- heavily sulfur-doped InP (F-43m, 1.2×10²¹ dopant atoms/cm³ on 6.25% of the phosphorus sites), periodic doping, neutral charge state, lattice vectors held at pristine r2SCAN+rVV10 values, SOC off: HSE06 on r2SCAN geometries (remark: not checked against measurements) carrier group velocity at the Fermi surface divided by that of the pristine host band, corrected for the array's zone folding 1.01, spectral weight of the unfolded band at the Fermi surface 76 %, contribution of sulfur orbitals to the band on the Fermi surface (FS) 6.2 %, fraction of the band on the replaced host atom prior to doping, at the Fermi surface 2.7 %
- Cu in place of one Si atom 2.5 Å below the Si-terminated tetragonal MoSi2(112) surface: rev-vdW-DF2 (remark: this method missed its lab check on pure metals) E_sub (Cu replacing Si, solid Cu and Si as references) 1.36 eV, segregation energy relative to the equivalent site 4.4 Å below the surface (negative if this site is favored) -0.33 eV
- monoclinic Ga2O3, C–N complex (C_O–N_O), q = -1, 3-fold coordinated O site, host O–Ga bond lengths 1.84–1.94 Å: r2SCAN mean Bader charge on the 2 Ga atoms in the lower-valued of 2 groups at 2.3 Å from the defect centre 1.67 e, mean net Bader charge of 2 gallium atoms located 2.3 Å from the center of the defect (algebraically higher of 2 site types there) 1.82 e, q_Bader(Ga) for one atom 2.4 Å from the defect center (lower of 2 distinct values at this distance) 1.77 e, q_Bader(Ga) for one atom 2.4 Å from the defect center (higher of 2 distinct values at this distance) 1.92 e, average Bader charge of 4 O atoms 2.7 Å from the defect center -1.31 e, average Bader charge of 3 O atoms 3.4 Å from the defect center -1.30 e
- dissociative attachment process e + PdO2 → O⁻ + PdO in the gas phase: ωB97M-V//ωB97X-D3(BJ) (remark: not checked against measurements; a ground state's spin is unsure; spin-contaminated) thermodynamic threshold (T = 0 K) 0.82 eV
- abstraction reaction ScCl3 + CH3 → ScCl2 + CH3Cl in the gas phase: transition-state theory with Eckart tunneling on ωB97M-V//ωB97X-D3(BJ) (remark: not checked against measurements; in ωB97M-V at 300 °C it's limited by the products' separation, so only an upper bound) decadic logarithm of the reaction rate constant in cm³ per molecule per second at 100 °C in the high-pressure limit -28.0, decadic logarithm of the reaction rate constant in cm³ per molecule per second at 200 °C in the high-pressure limit -24.2, decadic logarithm of the reaction rate constant in cm³ per molecule per second at 300 °C in the high-pressure limit -21.8, decadic logarithm of the reaction rate constant in cm³ per molecule per second at 400 °C in the high-pressure limit -20.2
- GaInZnO4 (space group R3m, No. 160), Cr substitutional on Zn: DD-RSH-CAM distance between Cr and its nearest neighbor O in the +4 charge state 1.61 Å, chromium displacement from the lattice site in the +4 charge state 0.19 Å, distance between Cr and its nearest neighbor O in the +3 charge state 1.65 Å, chromium displacement from the lattice site in the +3 charge state 0.03 Å, distance between Cr and its nearest neighbor O in the +2 charge state 1.78 Å, chromium displacement from the lattice site in the +2 charge state 0.14 Å
- tin-doped silicon (Fd-3m) with a substitutional dopant concentration of 9.2×10²⁰ cm⁻³ (1.85 at.%), without spin-orbit coupling, periodic arrangement of neutral dopant atoms, undoped bulk r2SCAN cell dimensions: LAK on r2SCAN geometries (remark: not checked against measurements) doped-to-undoped conduction band velocity ratio at the filling level for one electron per dopant, corrected for supercell band folding 1, spectral weight of the unfolded conduction band at the level corresponding to one electron per dopant 98 %, contribution of tin orbitals to the conduction band at the hypothetical Fermi surface for one electron per dopant 2.1 %, contribution of the replaced host atom to the conduction band before doping, at the Fermi level for one electron per dopant 1.9 %
- defect complex of an oxygen vacancy and an added sulfur atom near the a-SiO2/a-InGaZnO4 heterointerface (model 2), 6.6 Å from interface 1 on the amorphous InGaZnO4 side: r2SCAN (remark: one site in one model; a nearby site is lower; a lower state of another sort isn't counted; a lower structure may be missing; not checked against measurements) dissociation energy for release of a free S atom, defect charge q = +2 in both initial and final states 3.67 eV, energy required to remove the S atom to a free atom, with the Fermi level at the VBM of amorphous InGaZnO4 3.67 eV, energy gain on capture of a free S atom (positive if bound), Fermi level at the centre of the a-InGaZnO4 gap 4.06 eV
- monoclinic ZrO2, Y–H complex (Y_Zr–H_i), charge 0, C1 symmetry, local vibrational mode: the 2nd highest of 2, a bend or wag of H across its bond to O: PBEsol at r2SCAN's lattice harmonic wavenumber 859 1/cm
- an O vacancy near the interface of amorphous Al2O3 on amorphous SiO2, 0.6 Å into the amorphous Al2O3 from interface 1: TASK (remark: one site in one model; shallow levels aren't counted; a lower structure may be missing) lowest-formation-energy charge state with the Fermi level at the valence band edge of amorphous Al2O3 2 e, most stable charge state when EF lies at the CBM of a-Al2O3 0.00 e
- adsorbed molybdenum cluster of 4 atoms on clean RuAl(110), lowest-energy isomer identified, without surface reaction: PBEsol (remark: the same calculation in r2SCAN+rVV10 missed its lab check) island binding energy per atom with respect to well-separated adatoms (> 0 if bound) 0.25 eV, energy required to detach a single atom from the cluster onto the bare surface as an isolated adatom 0.42 eV, formation energy per atom relative to the bulk metal 1.18 eV, cluster binding energy per atom with respect to atoms in vacuum (> 0 if bound) 5.94 eV, fragmentation energy into adsorbed clusters of 2 and 2 atoms 1.09 eV
- gas-phase reaction Hf(CH3)2Cp2 + Si(O)(OSiH3)2 → Hf(OSi(OSiH3)2(cyclo[CHCHCHCHCH]))(CH3)2Cp, second reactant: a molecular model of a silanone, which is an Si=O; surface modeled: silica: PW6B95-D3(BJ)//ωB97X-D3(BJ) (remark: not checked against measurements) enthalpy of reaction at 298 K -226.0 kJ/mol
- amorphous phase of In-Ga-Zn-O with 1:1:2 cation stoichiometry, O atom (bonded to 3 In and 1 Zn at 2.01 to 2.27 Å), pristine structure from quench run 3: r2SCAN with semicore states (remark: such values missed their lab check; a learned potential made the glass) oxygen-17 quadrupolar coupling C_Q -1.69 MHz
- Cu at the Σ17 (530)[001] symmetric tilt boundary in bcc Mo, Γ = 1/0.87 atoms/nm²: r2SCAN (remark: not checked against measurements) energy change on moving the solute from a substitutional site in bulk Mo to its most stable site on either fracture surface -1.66 eV
- Ge vacancy near the pseudomorphic Si0.5Ge0.5/Si(001) interface, in the Si0.5Ge0.5, 0.7 Å away from interface 1, site bonded to 1 germanium and 3 silicon atoms: HSE06 (remark: one site in one model; a nearby site is lower; a lower state of another sort isn't counted; includes a wider rearrangement of the stack; this method missed its lab check) (0/-1) charge transition level above the VBM of Si0.5Ge0.5 0.37 eV, energy from the 0/-1 defect transition level up to the Si0.5Ge0.5 CBM 0.36 eV, 0/-1 CTL with respect to the VBM of Si 0.88 eV, trap depth below the Si conduction band, 0/-1 transition 0.24 eV, (-1/-2) charge transition level above the VBM of Si0.5Ge0.5 0.48 eV, energy from the -1/-2 defect transition level up to the Si0.5Ge0.5 CBM 0.25 eV
- diamond cubic Si (space group Fd-3m, No. 227), interstitial W atom: DD-RSH-CAM (remark: a lower state may be missing; spin-orbit coupling matters here, and is left out; less sure for a partly filled d or f shell; this method missed its lab check) (+/0) donor level above the valence band 0.35 eV, (+/0) donor level below the conduction band 0.74 eV; vs experiment: Si (Fd-3m): defect level above the valence band 0.4 eV (for W, donor, interstitial W, DLTS)